Calculated properties

With the study of a defect (r2SCAN, against HSE06's band edges), we obtain for the O self-interstitial (O_i) in BiLuO4 in P4/nbm, tetragonal a defect's formation energy in mid-gap, under the growth that favours it of 1.99 eV and an interstitial's formation energy in mid-gap, from its element of 1.81 eV.
With HSE, we obtain for W2AgTmO8 in P2/c, monoclinic (remark: 4f levels left out) a calculated band gap of 3.34 eV.
With HSE, we obtain for ZrOTe in P4/nmm a calculated least direct gap of 1.50 eV.
With r2SCANh, we obtain for SnBe15Se8S8 in Cm, monoclinic (spin-unpolarized) a calculated band gap of 1.60 eV.